Calculated properties

Q: What does DFT-r2SCAN give for Ca2NbPt3Si4 in P-4m2?
A: The ε2^inter(3 eV) is 8.8 and the ε2^inter(5 eV) is 8.6.

Q: What does r2SCAN+rVV10 give for the rubidium calcium cadmium chloride Rb₂CaCdCl₆ in Fm3̄m?
A: The heat of formation is -2.21 eV/atom.

Task: estimate the DFT-r2SCAN result for intermetallic La₄PtGa in P2₁/m.
Answer: occupation n_5d per La atom 2.1, band center ε_5d − EF of occupied La states -1.52 eV, occupation n_4f per La atom 0.1, band center ε_4f − EF of occupied La states -1.48 eV, occupation n_5d per Pt atom 8.8 and band center ε_5d − EF of occupied Pt states -3.68 eV

Q: What does DFT-r2SCAN give for MnCo2 in Cmcm?
A: The ε2^inter(3 eV) is 19 and the ε2^inter(5 eV) is 7.0.

Task: estimate the DFT-r2SCAN result for Sr5Ca5Mg2 in C2/m.
Answer: cell volume per atom 44.3 Å³ per atom

Q: What does DFT-r2SCAN give for Ta2NiAl in P4mm?
A: The ρ × λ (worst axis) is 17.1 ×10⁻¹⁶ Ω m².

Q: What does DFT-r2SCAN give for PdGeSb in P2₁/c?
A: The C44 is 75.3 GPa, the C55 is 70.8 GPa, the C66 is 21.6 GPa, the C15 is 6.0 GPa, the C25 is -1.1 GPa and the C35 is -3.9 GPa.

Task: estimate the r2SCAN+rVV10 result for Y₅SbS₅ in C2/m.
Answer: ρ × λ (worst axis) 33.2 ×10⁻¹⁶ Ω m²

Task: estimate the DFT-HSE06 result for BaAu2BiP in P21/m.
Answer: calculated band gap including spin-orbit coupling 0.00 eV

Task: estimate the DFT-r2SCAN result for h-BN-type MgO.
Answer: bulk modulus B 138 GPa
Experimentally, MgO (Fm-3m) has a bulk modulus of 162.8 GPa (single crystal, adiabatic, ultrasonic).

Q: What does DFT-HSE06 give for CuHg₂TeO₆ in C2/m?
A: The calculated band gap Eg is 1.53 eV.

Q: What does DFT-r2SCAN give for ZrTi₂NiPd₃As₄ in Pm?
A: The occupation n_4d per Zr atom is 3.2, the band center ε_4d − EF of occupied Zr states is -3.04 eV, the occupation n_3d per Ti atom is 2.9, the band center ε_3d − EF of occupied Ti states is -2.21 eV, the occupation n_3d per Ni atom is 8.9 and the band center ε_3d − EF of occupied Ni states is -2.07 eV.

Task: estimate the r2SCAN+rVV10 result for m-GaTe.
Answer: occupied Te 5p band centre relative to the VBM -2.76 eV

Q: What does DFT-r2SCAN give for SrO2 in Pnma?
A: The energy above hull (E_hull) is 23 meV per atom, the energy of cohesion is 4.57 eV/atom and the mass density is 4.36 g/cm³.
In the lab, SrO2 (tetragonal, I4/mmm) shows a density of 4.78 g/cm³ (298 K).

Task: estimate the DFT-r2SCAN result for LiYAsH in P4/nmm.
Answer: occupation n_4d per Y atom 1.9, occupation n_4s per As atom 1.6, occupied As 4s band centre relative to the VBM -10.10 eV, occupation n_4p per As atom 4.3, occupied As 4p band centre relative to the VBM -1.92 eV and occupation n_1s per H atom 1.2

Q: What does DFT-r2SCAN give for intermetallic Ti₂TaZn in P4/mmm?
A: The CIELAB lightness L* is 77, the CIE a* is 2, the CIE b* is 1 and the C* (CIELAB color) is 2.